Computed values

Crystal, System, Method, Remark, Result
free-standing β-Ga2O3 (010) slab (C2/m phase) with 7 cation layers, "bare slab, Miller indices for a 12.2 × 3.0 × 5.8 Å cell", LDA on r2SCAN+rVV10 geometries, not checked against measurements, abs(E_vac(top face) − E_vac(bottom face)) 0.00 eV
"substrate-free GeO2 film (tetragonal rutile, P42/mnm) with (001) orientation and 10 layers of cations", 4 adsorbed H2O per face in a 2×2 cell (78 Å²), LDA on r2SCAN+rVV10 geometries, not checked against measurements; sensitive to the arrangement of H, abs(E_vac(top face) − E_vac(bottom face)) 0.00 eV
unsupported 10-cation-layer (110) film of zinc-blende ZnO (space group F-43m), "indices based on a 4.5 × 4.5 × 4.5 Å unit cell, 2×2 supercell, coverage of 3 H2O per 58 Å² on each side", PBEsol on r2SCAN+rVV10 geometries, not checked against measurements; sensitive to the arrangement of H, abs(E_vac(top face) − E_vac(bottom face)) 0.00 eV
a free-standing (0001) film of 4 cation layers cut from hexagonal (P-3m1) La2O3, "indexed on a 3.9 × 3.9 × 6.1 Å cell, 2×2 cell, with 1 NH3 taken up on each face per 53 Å² cell", LDA on r2SCAN+rVV10 geometries, not checked against measurements; sensitive to the arrangement of H, abs(E_vac(top face) − E_vac(bottom face)) 0.00 eV
unsupported 6-cation-layer ZrO2 (101) slab cleaved from the tetragonal P42/nmc phase, "reference cell for hkl: 3.6 × 3.6 × 5.2 Å, adsorbate loading per face: 2 H2O per 45 Å²", r2SCAN+rVV10, not checked against measurements; sensitive to the arrangement of H, "abs(E_vac(top face) − E_vac(bottom face)) 0.00 eV; ionisation energy minus that of the adsorbate-free film (taken from the bulk valence band edge, mean of both sides) -0.59 eV"
a free-standing (112) film of 8 cation layers cut from tetragonal (P42/nmc) HfO2, "indexed on a 3.6 × 3.6 × 5.2 Å cell, with 1 × (O added as a peroxide) on each face per 36 Å² cell", HSE06 on r2SCAN+rVV10 geometries, not checked against measurements, abs(E_vac(top face) − E_vac(bottom face)) 0.00 eV
"substrate-free SnO2 film (tetragonal rutile, P42/mnm) with (001) orientation and 10 layers of cations", "23 Å² surface cell, 1 HF added to each of the top and bottom faces", PBEsol on r2SCAN+rVV10 geometries, not checked against measurements; sensitive to the arrangement of H, abs(E_vac(top face) − E_vac(bottom face)) 0.06 eV
"a free-standing (100) film of 6 cation layers cut from cubic (fluorite, Fm-3m) CeO2", with 1 HCl taken up on each face per 29 Å² cell, LDA on r2SCAN+rVV10 geometries, not checked against measurements; sensitive to the arrangement of H, abs(E_vac(top face) − E_vac(bottom face)) 0.00 eV
free-standing (110) slab of nonpolar orthorhombic (Pbcn) Hf0.5Zr0.5O2 with 4 cation layers, "indices based on a 5.0 × 5.7 × 5.2 Å unit cell, layered Hf/Zr ordering, 2 adsorbed H2O per face, 39 Å² surface cell", LDA on r2SCAN+rVV10 geometries, not checked against measurements; sensitive to the arrangement of H, abs(E_vac(top face) − E_vac(bottom face)) 0.00 eV
unsupported 10-cation-layer (110) film of zinc-blende GaN (space group F-43m), "indices based on a 4.5 × 4.5 × 4.5 Å unit cell, 2×2 supercell, coverage of 3 H2O per 57 Å² on each side", r2SCAN on r2SCAN+rVV10 geometries, not checked against measurements; sensitive to the arrangement of H, abs(E_vac(top face) − E_vac(bottom face)) 0.00 eV